We ran DFT (PBE) on Li6AsPO8 (Pm) (remark: doubtful: it includes the strain energy of another functional's geometry) and found that its energy of mixing from Li3PO4 and Li3AsO4 in the Pmn21 structure is 2.410 meV/atom.